Computed values

| Compound | Case | Functional | Remark | Result |
|---|---|---|---|---|
| [Co(H2O)6]²⁺ + H2PO4⁻ = [Co(H2PO4)(H2O)5]⁺ + H2O (aqueous) | ligand, in any protonation state: phosphate | ωB97M-V/C-PCM//B3LYP-D4 with no outer waters | the same calculation in ωB97M-V/SMD missed its lab check | log K for binding at 25 °C 8.8 |
| aqueous complex-formation reaction Ag(H2O)5⁺ + C2H4NO2⁻ = Ag(C2H4NO2)(H2O)3⁰ + 2 H2O | ligand, in any protonation state: glycinate | ωB97M-V/C-PCM//B3LYP-D4 with no outer waters | the same calculation in ωB97M-V/SMD missed its lab check; a structure keeps a stray imaginary mode | log K for binding at 25 °C 8.4 |
| the aqueous equilibrium [Zn(H2O)6]²⁺ + C2H4N4 ⇌ [Zn(C2H4N4)(H2O)5]²⁺ + H2O | ligand, in any protonation state: 3-amino-1,2,4-triazole | r2SCAN-D4/SMD//B3LYP-D4 with 12 explicit outer waters | the same calculation in ωB97M-V/SMD missed its lab check; the method's mean absolute error on like measurements is 1.9 log units | log K for binding at 25 °C 3.2 |
| the aqueous equilibrium [Cu(H2O)4]⁺ + HS⁻ ⇌ [Cu(HS)(H2O)] + 3 H2O | ligand, in any protonation state: sulfide | PBE0-D3(BJ)/SMD//B3LYP-D4 with 12 explicit outer waters | the same calculation in ωB97M-V/SMD missed its lab check; the method's mean absolute error on like measurements is 2.2 log units | log K for binding at 25 °C 11.7 |
| binding of the C2H3O3⁻ anion to [Cu(H2O)6]²⁺ yielding [Cu(C2H3O3)(H2O)4]⁺ + 2 H2O in water | ligand, in any protonation state: glycolate | PBE0-D3(BJ)/SMD//B3LYP-D4 with no outer waters | the same calculation in ωB97M-V/SMD missed its lab check; the method's mean absolute error on like measurements is 8.8 log units | log K for binding at 25 °C 8.6 |
| reaction [Co(H2O)6]³⁺ + C2H7NO ⇌ [Co(C2H7NO)(H2O)4]³⁺ + 2 H2O in aqueous solution | ligand, in any protonation state: ethanolamine | PBE0-D3(BJ)/SMD//B3LYP-D4 with 12 explicit outer waters | the same calculation in ωB97M-V/SMD missed its lab check; the method's mean absolute error on like measurements is 2.2 log units | log K for binding at 25 °C 12.6 |
| [In(H2O)6]³⁺(aq) + C2H2N3⁻(aq) ⇌ [In(C2H3N3)(OH)(H2O)4]²⁺(aq) + H2O | ligand, in any protonation state: 1,2,4-triazole | ωB97M-V/SMD//B3LYP-D4 with 12 explicit outer waters plus a DLPNO-CCSD(T) correction found without them | the same calculation in ωB97M-V/SMD missed its lab check; the method's mean absolute error on like measurements is 2.3 log units | log K for binding at 25 °C 8.3 |
| [Ga(H2O)6]³⁺(aq) + CHN4⁻(aq) ⇌ [Ga(CHN4)(H2O)5]²⁺(aq) + H2O | ligand, in any protonation state: tetrazolate | ωB97M-V/SMD//B3LYP-D4 with 12 explicit outer waters plus a DLPNO-CCSD(T) correction found without them | the same calculation in ωB97M-V/SMD missed its lab check; the method's mean absolute error on like measurements is 2.3 log units | log K for binding at 25 °C 4.4 |
| the aqueous equilibrium [Hg(H2O)6]²⁺ + C3H4N2 ⇌ [Hg(C3H4N2)(H2O)5]²⁺ + H2O | ligand, in any protonation state: pyrazole | ωB97M-V/SMD//B3LYP-D4 with no outer waters | this method missed its lab check; the method's mean absolute error on like measurements is 8.1 log units | log K for binding at 25 °C 4.8; ΔG° of reaction at 25 °C -27.4 kJ/mol |
| reaction of [Ni(NH3)5(H2O)]²⁺ with NH3 in water to give [Ni(NH3)6]²⁺ and H2O | - | ωB97M-V/SMD//B3LYP-D4 with 12 explicit outer waters | this method missed its lab check; the method's mean absolute error on like measurements is 1.8 log units | log K for binding at 25 °C 1.0; ΔG° of reaction at 25 °C -5.5 kJ/mol |
| aqueous equilibrium [FeF3(H2O)2]⁻ + F⁻ ⇌ [FeF4]²⁻ + 2 H2O | - | ωB97M-V/C-PCM//B3LYP-D4 with no outer waters | the same calculation in ωB97M-V/SMD missed its lab check | log K for binding at 25 °C 8.4 |
| [Cr(H2O)6]³⁺(aq) + H2PO4⁻(aq) ⇌ [Cr(H2PO4)(H2O)5]²⁺(aq) + H2O | ligand, in any protonation state: phosphate | PBE0-D3(BJ)/SMD//B3LYP-D4 with 12 explicit outer waters | the same calculation in ωB97M-V/SMD missed its lab check; the method's mean absolute error on like measurements is 2.2 log units | log K for binding at 25 °C 2.4 |